1. bimolecular gas-phase exchange TiF4 + SiH(CH3)3 → TiHF3 + SiF(CH3)3: ωB97X-D3(BJ) Ti–H internuclear separation for the new bond in the first-listed product 1.67 Å, MBO(Ti–H) for the new bond in the first product 0.97, net atomic charge of Ti in the first product by Hirshfeld partitioning 0.75 e, r_Si–F (new bond in product 2) 1.62 Å, Mayer bond order (MBO) of the newly formed Si–F bond in the second product 1.07, Hirshfeld charge at the Si center of the second product 0.45 e
2. fluorinated α-Al2O3(0001), with 15.3 bridging F per nm², after adsorbing 2.9 HF per nm², 1.37 nm² cell: r²SCAN+rVV10 (remark: a rebuilt layer, which a real surface needn't reach; from a provisional projection) ICOHP_avg(F–Al) for introduced F bound to 3 Al (the highest of them more than 0.6 Å above that F) -3.86 eV, bond order (ICOBI) averaged over the bonds from added F to its Al neighbours (3 bonded, one or more over 0.6 Å higher than the F) 0.27
3. gallium-doped tetragonal ZrO2 (space group P42/nmc) with Ga on 6.25% of its cation sites and compensating vacancies on 1.56% of its O sites, epitaxial constraint: polar phase (111), biaxial strain +1%, orientation of lowest energy for this phase, 1 SQS, Zr30Ga2O63: DFT (PBEsol) (remark: not checked against measurements) mean electronic dielectric constant 5.47
4. adsorbate-free CoSi2(111) cut to expose an intact Si-Co-Si sandwich layer, surface Co atom (bonded to 7 Si, and to Cl of the adsorbate; 0.5 Å below the adsorbate-free surface's top heavy atom) beside reacted BCl3 (split into BCl2 (on Co and Si) and Cl (on Co and Si)), 0.91 nm⁻² coverage: PBEsol ΔSCF on r²SCAN+rVV10 geometries (remark: its lab check passed, but had no case like this; other products may be lower) Co 2p3/2 CLS relative to the substrate component -0.29 eV